First-principles data

rev-vdW-DF2 gives a neutral vacant Pd site (Va_Pd) (site 1 of 2) in InPd3Nb12 in Pmmm, no. 47 (32-atom supercell, referenced to the pure elements) (remark: doubtful: it includes the strain energy of another functional's geometry) a formation energy of 3.77 eV. PBEsol predicts that substitutional Al on the Ga site (Al_Ga) in Bi5GaBa2 in I4mm, no. 107 (1 in every 4 substituted) (remark: doubtful) has a substitution energy of 0.37 eV. HSE06 gives a (100) slab of AuCoHf2 in P21/m, no. 11 (10.0 Å thick) a calculated band gap of 0.00 eV. r²SCAN gives substitutional Si on the In site (Si_In) (site 3 of 7) in In7NP6 in Cm, no. 8 (1 in every 21 substituted) (remark: doubtful) a substitution energy of 0.74 eV. SG4 gives the (100) surface of α-WB in I41/amd (7.8 Å film) a density of states within about 0.2 eV of the Fermi level of 0.594 states/eV per atom. vdW-DF3-opt1 predicts that a (100) slab of RuMoNb6 in I4/mmm, no. 139 (11.3 Å thick) (remark: doubtful: it includes the strain energy of another functional's geometry) has a surface energy of 2.70 J/m2. mTASK gives a neutral vacant Se site (Va_Se) (next to 1 Sn and 2 Ti) in a sheet of SnTi2ZrSe8 (simulation box of 24 atoms) (remark: doubtful) an electron affinity of 4.87 eV. r²SCAN predicts that substitutional Sb on the Ge site (Sb_Ge) (site 2 of 2) in Co2Ge3O8 in C2/m, no. 12 (1 in every 6 substituted) has a net spin moment of the cell of 11.09 μB and a largest spin moment on one atom of 2.499 μB.